Simulation summary

initial complex formed between SiBr(OH)3 and H2O in the gas phase before protolytic cleavage to Si(OH)4 and HBr, singlet state by PBE0-D3(BJ)//ωB97X-D3(BJ) (remark: not checked against measurements) → enthalpy relative to the separated reactants at 298 K -28.6 kJ mol⁻¹
initial complex formed between PtClF(CO)2 and HF in the gas phase before protolytic cleavage to PtF2(CO)2 and HCl, singlet state by ωB97M-V//ωB97X-D3(BJ) (remark: not checked against measurements) → enthalpy relative to the separated reactants at 298 K -44.2 kJ mol⁻¹
the reactant complex of the gas-phase protolysis AlF3 + HBr → AlBrF2 + HF, singlet by PW6B95-D3(BJ)//ωB97X-D3(BJ) (remark: not checked against measurements) → enthalpy relative to the separated reactants at 298 K -46.5 kJ mol⁻¹
product complex of the vapor-phase ligand redistribution InF3 + SiH(CH3)3 → InHF2 + SiF(CH3)3, singlet state by PW6B95-D3(BJ)//ωB97X-D3(BJ) (remark: not checked against measurements) → enthalpy relative to the separated reactants at 298 K -205.6 kJ mol⁻¹
the reactant complex of the gas-phase protolysis Hf(NH2)3Cl + NH3 → Hf(NH2)4 + HCl, singlet by PW6B95-D3(BJ)//ωB97X-D3(BJ) (remark: not checked against measurements) → enthalpy relative to the separated reactants at 298 K -60.5 kJ mol⁻¹
product complex of the vapor-phase ligand redistribution MoOCl4 + In(CH3)3 → MoO(CH3)Cl3 + In(CH3)2Cl, singlet state by r2SCAN-D4//ωB97X-D3(BJ) (remark: not checked against measurements) → enthalpy relative to the separated reactants at 298 K -134.7 kJ mol⁻¹
reactant complex of the gas-phase oxidative addition Ru(chd)(CO)2 + HBr → RuH(chd)Br(CO)2, singlet; chd: 1,3-cyclohexadiene by PW6B95-D3(BJ)//ωB97X-D3(BJ) (remark: not checked against measurements) → enthalpy relative to the separated reactants at 298 K -42.7 kJ mol⁻¹
product complex of the gas-phase silylation NbCp(CO)4 + SiH4 → Nb(SiH3)(CO)4 + CpH, singlet state by ωB97M-V//ωB97X-D3(BJ) (remark: not checked against measurements) → enthalpy relative to the separated reactants at 298 K 104.7 kJ mol⁻¹
product complex of the gas-phase protolysis RuCp2 + PH3 → Ru(PH2)Cp + CpH, singlet state by ωB97M-V//ωB97X-D3(BJ) (remark: not checked against measurements) → enthalpy relative to the separated reactants at 298 K 86.3 kJ mol⁻¹
entrance complex for the SiH3N(CH2)(CH3) + HBr abstraction channel of the gas-phase Br + SiH3N(CH3)2 reaction, calculated as a doublet by PBE0-D3(BJ)//ωB97X-D3(BJ) (remark: not checked against measurements) → enthalpy relative to the separated reactants at 298 K -66.6 kJ mol⁻¹
product complex of the gas-phase ligand exchange MoOCl3 + Al(N(CH3)2)3 → MoO(N(CH3)2)Cl2 + Al(N(CH3)2)2Cl, calculated as a doublet by r2SCAN-D4//ωB97X-D3(BJ) (remark: not checked against measurements) → enthalpy relative to the separated reactants at 298 K -267.2 kJ mol⁻¹
the reactant complex of the gas-phase protolysis MoHCp(CO)3 + HCOOH → Mo(HCOO)Cp(CO)3 + H2, singlet by ωB97M-V//ωB97X-D3(BJ) (remark: not checked against measurements) → enthalpy relative to the separated reactants at 298 K -21.1 kJ mol⁻¹
reactant complex of the gas-phase abstraction Rh(MeCp)(chd) + Cl → Rh(cyclo[C(CH2)CHCHCHCH])(chd) + HCl, doublet; chd: 1,3-cyclohexadiene by PBE0-D3(BJ)//ωB97X-D3(BJ) (remark: not checked against measurements) → enthalpy relative to the separated reactants at 298 K -191.1 kJ mol⁻¹
the reactant complex of the gas-phase oxidative addition Rh(Me-amd)(CO)2 + N2H4 → Rh(Me-amd)(NH2)2(CO)2, singlet; Me-amd: N,N'-dimethylacetamidinate by PW6B95-D3(BJ)//ωB97X-D3(BJ) (remark: not checked against measurements) → enthalpy relative to the separated reactants at 298 K -15.5 kJ mol⁻¹
MoF5···GeH3F product complex formed by gas-phase abstraction from MoF6 by GeH3, calculated as a doublet by PBE0-D3(BJ)//ωB97X-D3(BJ) (remark: not checked against measurements) → enthalpy relative to the separated reactants at 298 K -223.4 kJ mol⁻¹
initial complex formed between NbCl5 and PH3 in the gas phase before protolytic cleavage to Nb(PH2)Cl4 and HCl, singlet state by PBE0-D3(BJ)//ωB97X-D3(BJ) (remark: not checked against measurements) → enthalpy relative to the separated reactants at 298 K -62.6 kJ mol⁻¹